DFT results

Q: What does PBE0 give for LaAgOS (Cmme) (on the lattice of LaAuOS)?
A: The calculated direct band gap is 3.395 eV.

Task: estimate the r²SCAN result for Zr2PdSb3 (P-4m2) (remark: without LO-TO splitting).
Answer: highest optical phonon frequency at Γ 192 1/cm